Q: What does r2SCAN+rVV10 give for a neutral B interstitial in VB2F8 [C2/m] (33-atom cell, from the pure elements) (remark: doubtful: it includes the strain energy of another functional's geometry)?
A: The E_form is 3.33 eV.

Q: What does DFT-HSE06 give for a neutral O vacancy (next to 1 Al, 2 Ga and 1 Mg) in monoclinic Mg2Ga3AlO8 (magnesium gallium aluminum oxide) [No. 12] (28-atom simulation cell, with respect to the elemental phases) (remark: doubtful: it includes the strain energy of another functional's geometry)?
A: The E_form is 5.36 eV.